rev-vdW-DF2 with HSE06 band edges run on rhombohedral barium titanate, Li interstitial (Liᵢ), atoms exchanged with reservoirs of the pure elements (remark: a lower state may be missing; not checked against measurements) finished: formation energy for E_F in the middle of the band gap = -0.44 eV, most stable charge state with the Fermi level at midgap = 1 e
HSE run on tetragonal PbTiO3 (space group P4mm), interstitial K, with the pure elements as reservoirs (remark: a lower state may be missing; not checked against measurements) finished: formation energy for E_F in the middle of the band gap = 2.71 eV, most stable charge state with the Fermi level at midgap = 1 e, defect formation energy ΔH_D,q (q = +1, E_F = E_V) = 1.15 eV, defect formation energy ΔH_D,q (q = 0, E_F = E_V) = 3.90 eV
r2SCAN with HSE06 band edges run on InAl3P4 (space group P-43m), Er on In's site, an ordered alloy, with the pure elements as reservoirs (remark: the guest's 4f shell is frozen; not checked against measurements) finished: formation energy for E_F in the middle of the band gap = -0.90 eV, most stable charge state with the Fermi level at midgap = 0.00 e
r2SCAN with HSE06 band edges run on B-tantalum pentoxide, Co interstitial (Coᵢ), atoms exchanged with reservoirs of the pure elements (remark: a lower state may be missing; not checked against measurements) finished: formation energy for E_F in the middle of the band gap = -0.82 eV, most stable charge state with the Fermi level at midgap = 2 e
rev-vdW-DF2 with HSE06 band edges run on luzonite AlGa₃As₄ (space group P4̄3m), Ta at the Al position (Ta_Al), ordered compound, μ_i set to the pure elements (remark: not checked against measurements) finished: formation energy for E_F in the middle of the band gap = 3.00 eV, most stable charge state with the Fermi level at midgap = 0.00 e
HSE run on 2H-molybdenum diselenide (space group P6₃/mmc), Cr interstitial (Crᵢ), atoms exchanged with reservoirs of the pure elements (remark: a lower state may be missing; a hybrid suits this metal reservoir poorly; not checked against measurements) finished: formation energy for E_F in the middle of the band gap = 1.31 eV, most stable charge state with the Fermi level at midgap = 1 e, defect formation energy ΔH_D,q (q = +2, E_F = E_V) = 0.37 eV, defect formation energy ΔH_D,q (q = +1, E_F = E_V) = 0.60 eV, defect formation energy ΔH_D,q (q = 0, E_F = E_V) = 1.76 eV
HSE run on ordered Ge0.25Si0.75 (space group P-4m2), cerium-for-germanium substitution, ordered compound, μi set to the pure elements (remark: a hybrid suits this metal reservoir poorly; not checked against measurements) finished: formation energy for E_F in the middle of the band gap = 1.80 eV, most stable charge state with the Fermi level at midgap = 0.00 e, defect formation energy ΔH_D,q (q = +1, E_F = E_V) = 1.41 eV, defect formation energy ΔH_D,q (q = 0, E_F = E_V) = 1.80 eV, defect formation energy ΔH_D,q (q = -1, E_F = E_V) = 2.29 eV
r2SCAN with HSE06 band edges run on MgZn₃Se₄ (magnesium zinc selenide) (space group P4̄3m), Ru at the Mg position (Ru_Mg), ordered compound, μ_i set to the pure elements (remark: not checked against measurements) finished: formation energy for E_F in the middle of the band gap = 4.47 eV, most stable charge state with the Fermi level at midgap = 0.00 e
r2SCAN with HSE06 band edges run on GaAl₃P₄ (gallium aluminum phosphide) (space group P4̄3m), Co at the Al position (Co_Al), ordered compound, μ_i set to the pure elements (remark: not checked against measurements) finished: formation energy for E_F in the middle of the band gap = 2.03 eV, most stable charge state with the Fermi level at midgap = -1 e
HSE run on fluorite calcium fluoride, Re at the Ca position (Re_Ca), atoms exchanged with reservoirs of the pure elements (remark: a hybrid suits this metal reservoir poorly; not checked against measurements) finished: formation energy for E_F in the middle of the band gap = 9.06 eV, most stable charge state with the Fermi level at midgap = 1 e, defect formation energy ΔH_D,q (q = +4, E_F = E_V) = -4.61 eV, defect formation energy ΔH_D,q (q = +3, E_F = E_V) = -3.69 eV, defect formation energy ΔH_D,q (q = +2, E_F = E_V) = -0.36 eV, defect formation energy ΔH_D,q (q = +1, E_F = E_V) = 4.34 eV
HSE run on HfZrO4 (space group P21), Bi on Hf's site, an ordered alloy, with the pure elements as reservoirs (remark: a hybrid suits this metal reservoir poorly; not checked against measurements) finished: formation energy for E_F in the middle of the band gap = 8.16 eV, most stable charge state with the Fermi level at midgap = -1 e, defect formation energy ΔH_D,q (q = +1, E_F = E_V) = 7.05 eV, defect formation energy ΔH_D,q (q = -1, E_F = E_V) = 11.03 eV
rev-vdW-DF2 with HSE06 band edges run on α-quartz germanium dioxide, Ni at the Ge position (Ni_Ge), atoms exchanged with reservoirs of the pure elements (remark: not checked against measurements) finished: formation energy for E_F in the middle of the band gap = 4.85 eV, most stable charge state with the Fermi level at midgap = 0.00 e
rev-vdW-DF2 with HSE06 band edges run on Zn₄SeS₃ (space group P4̄3m), Fe at the Zn position (Fe_Zn), ordered compound, μ_i set to the pure elements (remark: not checked against measurements) finished: formation energy for E_F in the middle of the band gap = 1.51 eV, most stable charge state with the Fermi level at midgap = 0.00 e
rev-vdW-DF2 with HSE06 band edges run on In₃AlAs₄ (indium aluminum arsenide) (space group P4̄3m), Ir at the Al position (Ir_Al), ordered compound, μ_i set to the pure elements (remark: not checked against measurements) finished: formation energy for E_F in the middle of the band gap = 2.53 eV, most stable charge state with the Fermi level at midgap = 1 e
r2SCAN with HSE06 band edges run on Ga3AlP4 (space group P-43m), Co on Ga's site, an ordered alloy, with the pure elements as reservoirs (remark: not checked against measurements) finished: formation energy for E_F in the middle of the band gap = 1.26 eV, most stable charge state with the Fermi level at midgap = -1 e
r2SCAN with HSE06 band edges run on ScAl₇N₈ (scandium aluminum nitride) (space group Cm), Mn at the Al position (Mn_Al), ordered alloy, Wyckoff position 2a, coordinated by 4 N at an average distance of 1.91 Å, chemical potentials referenced to the elemental phases (remark: not checked against measurements) finished: formation energy for E_F in the middle of the band gap = 2.83 eV, most stable charge state with the Fermi level at midgap = -1 e
rev-vdW-DF2 with HSE06 band edges run on MgZnSe₂ (magnesium zinc selenide) (space group P4̄m2), C at the Zn position (C_Zn), ordered compound, μ_i set to the pure elements (remark: not checked against measurements) finished: formation energy for E_F in the middle of the band gap = 6.10 eV, most stable charge state with the Fermi level at midgap = 0.00 e
r2SCAN with HSE06 band edges run on InAlP₂ (indium aluminum phosphide) (space group P4̄m2), Zn at the In position (Zn_In), atoms exchanged with reservoirs of the pure elements (remark: not checked against measurements) finished: formation energy for E_F in the middle of the band gap = 0.18 eV, most stable charge state with the Fermi level at midgap = -1 e
HSE run on Si2CN4 (space group Aea2), Ag on C's site, with the pure elements as reservoirs (remark: not checked against measurements) finished: formation energy for E_F in the middle of the band gap = 6.61 eV, most stable charge state with the Fermi level at midgap = -2 e, defect formation energy ΔH_D,q (q = +1, E_F = E_V) = 6.07 eV, defect formation energy ΔH_D,q (q = 0, E_F = E_V) = 7.51 eV, defect formation energy ΔH_D,q (q = -1, E_F = E_V) = 9.59 eV, defect formation energy ΔH_D,q (q = -2, E_F = E_V) = 12.39 eV
r2SCAN with HSE06 band edges run on zincblende zinc sulfide (space group F4̄3m), O at the S position (O_S), atoms exchanged with reservoirs of the pure elements (remark: not checked against measurements) finished: formation energy for E_F in the middle of the band gap = -0.58 eV, most stable charge state with the Fermi level at midgap = 0.00 e
r2SCAN+rVV10 with HSE06 band edges run on 3R-indium monoselenide, Au interstitial (Auᵢ), atoms exchanged with reservoirs of the pure elements (remark: a lower state may be missing; not checked against measurements) finished: formation energy for E_F in the middle of the band gap = 1.31 eV, most stable charge state with the Fermi level at midgap = 1 e
rev-vdW-DF2 with HSE06 band edges run on Aurivillius-phase SrBi2Ta2O9 (space group Cmc21), Ba on Sr's site, with the pure elements as reservoirs (remark: not checked against measurements) finished: formation energy for E_F in the middle of the band gap = 0.42 eV, most stable charge state with the Fermi level at midgap = 0.00 e
r2SCAN+rVV10 with HSE06 band edges run on cadmoselite (cadmium selenide), Pb at the Cd position (Pb_Cd), atoms exchanged with reservoirs of the pure elements (remark: not checked against measurements) finished: formation energy for E_F in the middle of the band gap = 0.99 eV, most stable charge state with the Fermi level at midgap = 0.00 e
r2SCAN with HSE06 band edges run on ferroelectric lithium tantalate (space group R3c), Ni at the Li position (Ni_Li), atoms exchanged with reservoirs of the pure elements (remark: not checked against measurements) finished: formation energy for E_F in the middle of the band gap = 1.97 eV, most stable charge state with the Fermi level at midgap = 1 e